When magnesium metagermanate (MgGeO3) (P21/m) is calculated with rev-vdW-DF2, the electron band mass is 0.37 mₑ.